DFT results

crystal  case  method  remark  result
amorphous InGaZnO$_{4}$ generated with a cooling rate of 270 K/ps  O atom (bonded to 2 In and 1 Zn; 3.99 Å from the defect) at interstitial H (charge -1; as H on metal; nearest metals In at 1.9 Å, In at 1.9 Å, Zn at 2.9 Å, Ga at 3.1 Å and Zn at 3.7 Å)  DFT-r2SCAN  such values missed their lab check; a learned potential made the glass; usually not the lowest form at this charge  electric quadrupole coupling constant C_Q of the O-17 nucleus 5.30 MHz; quadrupolar asymmetry parameter η$_{Q}$ 0.58
amorphous In-Ga-Zn-O (In:Ga:Zn = 5:1:6)  O atom (neighbours Zn at 1.91 Å (which has 3 O), Ga at 2.00 Å (5 O), In at 2.20 Å (7 O), In at 2.55 Å (5 O); 2.71 Å from the defect) at an O vacancy holding one H (charge -1; as H on metal; the missing O was bonded to 3 In; nearest metals In at 1.9 Å, In at 2.2 Å, In at 2.4 Å, In at 2.5 Å and Ga at 3.6 Å)  LAK on r²SCAN geometries  such values missed their lab check; a learned potential made the glass; it may ionize in a larger cell; metals trap two of the electrons, and in HSE06 such forms are almost never as stable as charge +1; includes a lasting rearrangement of the glass  electric quadrupole coupling constant C_Q of the O-17 nucleus -1.91 MHz; quadrupolar asymmetry parameter η$_{Q}$ 0.51
amorphous In-Ga-Zn-O (In:Ga:Zn = 1:3:6)  O atom (bonded to 2 Ga; 3.88 Å from the defect) at an O vacancy (charge 0; the missing O was bonded to 2 Ga and 1 Zn; nearest metals Ga at 1.3 Å, Ga at 1.7 Å, Zn at 2.3 Å, Ga at 3.1 Å and Zn at 3.1 Å)  HSE06 on r²SCAN geometries  such values missed their lab check; a learned potential made the glass; the sign means little, as η is near 1  electric quadrupole coupling constant C_Q of the O-17 nucleus -5.44 MHz
amorphous In-Ga-Zn-O (In:Ga:Zn = 3:1:2)  O atom (bonded to 2 In and 2 Zn at 1.94 to 2.63 Å), no defects, quench #4  r²SCAN with semicore states  such values missed their lab check; a learned potential made the glass  electric quadrupole coupling constant C_Q of the O-17 nucleus -2.62 MHz
amorphous In-Ga-Zn-O (In:Ga:Zn = 10:1:1)  O atom (bonded to 3 In; 3.36 Å from the defect) at an O vacancy holding one H (charge -1; as H on metal; the missing O was bonded to 3 In and 1 Zn; nearest metals In at 1.7 Å, In at 2.0 Å, In at 2.3 Å, In at 3.5 Å and In at 3.9 Å)  DFT-r2SCAN  such values missed their lab check; a learned potential made the glass; it may ionize in a larger cell; metals trap two of the electrons, and in HSE06 such forms are almost never as stable as charge +1  electric quadrupole coupling constant C_Q of the O-17 nucleus 5.87 MHz; quadrupolar asymmetry parameter η$_{Q}$ 0.39
amorphous In-Ga-Zn-O (In:Ga:Zn = 2:1:1)  O atom (bonded to 1 In, 2 Ga and 1 Zn at 1.83 to 2.25 Å), no defects, quench #6  DFT-r2SCAN  such values missed their lab check; a learned potential made the glass  electric quadrupole coupling constant C_Q of the O-17 nucleus 3.59 MHz; quadrupolar asymmetry parameter η$_{Q}$ 0.84
amorphous In-Zn mixed oxide with a molar In-to-Zn ratio of 1:3  O atom (bonded to 2 In and 2 Zn; to 1 In and 3 Zn without the defect; 2.62 Å from the defect) at an O vacancy (charge +2; the missing O was bonded to 2 In and 2 Zn; nearest metals In at 2.2 Å, Zn at 2.5 Å, Zn at 2.5 Å, In at 2.7 Å and In at 3.2 Å)  LAK on r²SCAN geometries  such values missed their lab check; a learned potential made the glass  electric quadrupole coupling constant C_Q of the O-17 nucleus 3.36 MHz
non-crystalline Ga$_{2}$O$_{3}$  O atom (bonded to 3 Ga; 2.46 Å from the defect) at an O vacancy holding one H (charge -1; as H on metal; the missing O was bonded to 3 Ga; nearest metals Ga at 1.3 Å, Ga at 1.6 Å, Ga at 2.6 Å, Ga at 3.5 Å and Ga at 3.5 Å)  LAK on r²SCAN geometries  such values missed their lab check; a learned potential made the glass; metals trap two of the electrons, and in HSE06 such forms are almost never as stable as charge +1  electric quadrupole coupling constant C_Q of the O-17 nucleus 4.00 MHz
amorphous Ga-Zn mixed oxide with a molar Ga-to-Zn ratio of 1:5  O atom (bonded to 1 Ga and 3 Zn; 3.42 Å from the defect) at an O vacancy holding one H (charge -1; as H on metal; the missing O was bonded to 4 Zn; nearest metals Zn at 1.4 Å, Zn at 1.6 Å, Zn at 1.8 Å, Zn at 2.2 Å and Zn at 3.6 Å)  HSE06 on r²SCAN geometries  such values missed their lab check; a learned potential made the glass; metals trap two of the electrons, and in HSE06 such forms are almost never as stable as charge +1  electric quadrupole coupling constant C_Q of the O-17 nucleus -2.77 MHz
amorphous In-Ga-Zn oxide (In:Ga:Zn = 5:1:3)  O atom (bonded to 2 In, 1 Ga and 1 Zn; 2.94 Å from the defect) at an O vacancy holding one H (charge +1; as H on metal; the missing O was bonded to 1 Ga and 2 Zn; nearest metals Ga at 1.8 Å, Zn at 2.0 Å, Zn at 2.3 Å, Zn at 2.9 Å and Zn at 3.2 Å)  DFT-r2SCAN  such values missed their lab check; a learned potential made the glass  electric quadrupole coupling constant C_Q of the O-17 nucleus 2.10 MHz; quadrupolar asymmetry parameter η$_{Q}$ 0.61
amorphous In-Ga-Zn oxide (In:Ga:Zn = 2:2:1)  O atom (bonded to 3 In and 1 Zn; 3.68 Å from the defect) at interstitial H (charge -1; as H on metal; nearest metals Ga at 1.7 Å, Zn at 1.7 Å, In at 3.0 Å, Ga at 3.0 Å and In at 3.2 Å)  LAK on r²SCAN geometries  such values missed their lab check; a learned potential made the glass; usually not the lowest form at this charge; includes a lasting rearrangement of the glass  electric quadrupole coupling constant C_Q of the O-17 nucleus -1.95 MHz
amorphous In-Ga oxide (In:Ga = 1:1)  O atom (bonded to 2 In and 2 Ga; 3.72 Å from the defect) at interstitial H (charge -1; as a hydroxyl; nearest metals Ga at 2.3 Å, In at 2.5 Å, In at 2.7 Å, In at 2.7 Å and In at 2.9 Å)  DFT-r2SCAN  such values missed their lab check; a learned potential made the glass; metals trap two of the electrons, and in HSE06 such forms are almost never as stable as charge +1  electric quadrupole coupling constant C_Q of the O-17 nucleus 2.34 MHz; quadrupolar asymmetry parameter η$_{Q}$ 0.56